Simulation summary

## CsCl3 (R-3m)
DFT (PBEsol) results
remark: doubtful
hole mass (harmonic mean over directions): 2.020 m_e

## In₃PAs₂ (Pmm2)
DFT (r2SCAN) results
hole mass (harmonic mean over directions): 0.076 m_e

## Ba2In2O5 (P4/mmm)
SCAN+rVV10 results
hole mass (harmonic mean over directions): 0.742 m_e

## SrH₂PbO₂BrCl (Cm)
rMS-RPBEl results
hole mass (harmonic mean over directions): 2.071 m_e

## ordered AlAs₀.₅Sb₀.₅ (Pmn2₁)
WC results
hole mass (harmonic mean over directions): 0.334 m_e

## CdFr₂Te₂ (Ibam)
DFT (r2SCAN) results
remark: doubtful
hole mass (harmonic mean over directions): 1.210 m_e

## CrMgCa₂O₆ (I4/m)
DFT (r2SCAN) results
remark: doubtful
hole mass (harmonic mean over directions): 2.158 m_e

## Cd₅PbTe₂S₄ (P1)
DFT (PBEsol) results
hole mass (harmonic mean over directions): 0.816 m_e
shear modulus (Hill average): 10.01 GPa
Young's modulus (Hill average): 27.58 GPa
highest zone-centre vibration of the computed cell: 284.1 cm⁻¹
energy of mixing from PbCd5S6 and PbCd5Te6 in the R3 structure: 2.758 meV/atom
Poisson's ratio (Hill average): 0.378

## Co4P4Se3S (R3)
HLE16 results
hole mass (harmonic mean over directions): 0.400 m_e

## HfGe2Si3N8 (R-3m)
DFT (PBEsol) results
hole mass (harmonic mean over directions): 0.496 m_e
shear modulus (Hill average): 166.4 GPa
Young's modulus (Hill average): 406.8 GPa
elastic constant C11: 502.3 GPa
elastic constant C12: 136.0 GPa

## PdV₂SrSe₈ (P-3)
DFT (r2SCAN) results
hole mass (harmonic mean over directions): 0.853 m_e

## ordered Cs₀.₅K₀.₅NbO₃ (R3m)
optPBE-vdW results
remark: doubtful
hole mass (harmonic mean over directions): 2.001 m_e